First-principles data

GaF3(01-12) with one added GaF3 unit, ligand transfer F* + SiCl4 → Cl* + SiFCl3, which hands Cl to the added Ga atom (originally bonded to 6 F), surface unit cell of 2.01 nm²
functional: rev-vdW-DF2//r²SCAN+rVV10
remark: r2SCAN+rVV10 missed its lab check on barriers; includes a rearrangement after desorption; the barrier may be largely the molecule's release from another site
highest overall barrier between any state and a later state, with the desorption step counted: 0.68 eV

3C-SiC [F-43m], Al on Si's site next to B on Si's site, 3C polytype, charge -1, Cs symmetry, local vibrational mode: the highest of 2, mainly a stretch of C-B, in a phonon gap
functional: HSE06 at r²SCAN's lattice
remark: its lab check passed, but had no case like this
ν_harm: 720 cm^-1

wurtzite gallium mononitride [#186], Rh_i, charge 0, spin 1/2, about C1 symmetry, nucleus: Ga with 3 N at 1.87 to 2.23 Å and 1 Rh at 2.21 Å, 2.21 Å from the atom with the most spin
functional: DD-PBE0 on HSE06 geometries
remark: the isotropic part lacks core polarization
Fermi contact term for ⁶⁹Ga: 59.7 MHz
⁶⁹Ga anisotropic hyperfine parameter b (A∥ = a + 2b): 4.35 MHz

bare cubic TaN(100), distorted, surface Ta atom (bonded to 5 N, and to 2 C of the adsorbate; 0.7 Å below the adsorbate-free surface's top heavy atom) beside intact adsorbed CoCp2, coverage 0.65 per nm²
functional: r²SCAN on r²SCAN+rVV10 geometries
remark: the thin slab distorts; the surface is metastable, as it has a lower form; partly dissociated, with a bond stretched by over 18%
Q_Bader of Ta (ground state): 1.87 e
QTAIM charge of Ta in the presence of the core hole, including the hole's charge: 1.36 e

aqueous equilibrium [Zn(H2PO4)2(H2O)3] + H2PO4⁻ ⇌ [Zn(H2PO4)3(H2O)3]⁻, ligand, in any protonation state: phosphate
functional: PBE0-D3(BJ)/SMD//B3LYP-D4 with no outer waters
remark: the same calculation in ωB97M-V/SMD missed its lab check; the method's mean absolute error on like measurements is 10.0 log units
common logarithm of the equilibrium binding constant at 25 °C: 3.4

bare (111)-oriented aluminum surface, surface Al atom (bonded to 6 Al, and to Pt of the adsorbate; 0.7 Å above the adsorbate-free surface's top heavy atom) beside the adsorbed product of the step Pt(MeCp)Me3 → Pt(MeCp)Me2* + Me*, areal coverage of 0.91 per square nanometer
functional: r²SCAN+rVV10
remark: the product may have lower forms
Al-Al bond length (min): 2.89 Å
longest Al–Al bond length: 2.92 Å
substrate–adsorbate bond distance d(Al–Pt): 2.44 Å

Os-doped 2H-WS2 (P63/mmc) with 4.17% of W sites substituted (7.7×10²⁰ cm⁻³), bulk, neutral dopants in a periodic supercell, pristine r2SCAN+rVV10 lattice constants, C2v site symmetry, SOC neglected
functional: HSE06 on r²SCAN+rVV10 geometries
remark: not checked against measurements
calculated forbidden energy gap of the dopant-free host: 1.576 eV
calculated occupied–unoccupied gap of the doped cell on the sampled k-grid: 0.992 eV

MgZn3Se4 [P-43m], interstitial Ar, an ordered alloy
functional: r²SCAN with HSE06 band edges
remark: the carriers may be the host's own; a lower state may be missing; the guest may have taken a host atom's site; a further charge may be stable
most positive stable charge state: 2 e

parallel-stacked WSi2N4 bilayer on the sliding path from AbBcBbA BcCaCcB to AbBcBbA CaAbAaC stacking, vertical pressure Pz = 4 GPa, site labels in bottom-up order, uppercase anions
functional: DFT-LDA
remark: not checked against measurements
2D elastic stiffness constant C11 of the monolayer: 579.2 N/m
2D elastic stiffness constant C12 of the monolayer: 169.4 N/m

the reaction Ni(dmap)2(g) + 2/3 Si3H8(g) → NiSi2(s) + Hdmap(g) + CH3N(CH3)CH2C(CH3)O(g) + 8/3 H2(g), Hdmap: 1-dimethylamino-2-propanol, dmap: 1-dimethylamino-2-propoxide
functional: CCSD(T) with measured sublimation enthalpies and rev-vdW-DF2's formation energy of the solid
enthalpy of reaction at 298 K: -1.11 eV

CF2 adsorbed on bare anatase TiO2(001), coverage 0.78 per nm², intact
functional: ωB97M-V//r²SCAN+rVV10
remark: not checked against measurements; the real surface's reconstruction is left out; the surface is metastable, as it has a lower form; at best metastable, as a reacted form is lower in r2SCAN+rVV10; a bond of the surface opens
ΔE_ads (negative means binding): -2.66 eV

monoclinic zirconium(IV) oxide [#14], (C_O + N_O) complex, charge 0, spin 1/2, on the O site with 4 Zr at a mean 2.21 Å and the O site with 3 Zr at a mean 2.09 Å, about C1 symmetry, nucleus: Zr with 5 O at 2.05 to 2.20 Å, 1 N at 2.11 Å and 1 C at 2.17 Å, 2.11 Å from the atom with the most spin
functional: HSE06 hybrid DFT
remark: this charge is never the stable one; the isotropic part is numerically unsure by about 3 MHz; the isotropic part lacks core polarization
⁹¹Zr principal hyperfine coupling constant of smallest magnitude: 7.63 MHz
⁹¹Zr principal hyperfine coupling constant of intermediate magnitude: 8.99 MHz
largest-magnitude principal value of the ⁹¹Zr hyperfine tensor: 10.5 MHz